Simulation summary

Crystal  Case  Theory  Remark  Share of the named motion in the band [%]
alpha-cristobalite SiO2 (101) surface carrying 4.9 × 10¹⁴ single silanols/cm²  band of the skeletal bend at O bonded to C and Hf (mixed with the skeletal bend at Hf bonded to five O; rock of CH3 bonded to C; 2 modes per cell) at the reacting site after the step O-H* + Hf(OEt)4 → O-Hf(OEt)3* + EtOH, slab model with a cell area of 1.6 nm²  r2SCAN+rVV10  the product may have lower forms  34